Calculated properties

Formula, Case, Functional, Result
gaseous CF2Br, name: bromodifluoromethyl radical, ωB97X-D3(BJ), C(center)–F(ligand) distance 1.320 Å; C–Br distance 1.892 Å; Br-C-F bond angle 114 °; ∠F–C–F 110 °
gaseous CFBr, name: bromofluoromethylene, ωB97X-D3(BJ), C–F distance 1.292 Å; C–Br distance 1.916 Å; Br-C-F bond angle 107 °